Calculated properties

r2SCAN+rVV10 gives an O atom (bonded to S) of intact adsorbed MeSO3H on bare Cu(111) (coverage 1.14 per nm²) an O-S bond distance of 1.42 Å and a height h above the top non-H atom of the adsorbate-free slab of 4.6 Å.